Computed values

* amorphous Al2O3 with 7.2 OH/nm², WCl5 adsorbed on a full inhibitor layer of acetylacetone (enol) (bound by Hacac + OH* → C5H7O2* + H2O; 3.6 per nm²), less one molecule per cell,, 1.11 nm² cell: r2SCAN+rVV10 (remark: one patch of a glass that a learned potential made; the slab has a lower form) shortest distance from the molecule's Cl to the surface's H 2.40 Å, shortest distance from the molecule's W to the surface's O 2.02 Å, height of the precursor's W above the undisturbed layer's top heavy atom -1.4 Å, net Bader charge of the adsorbed molecule -0.25 e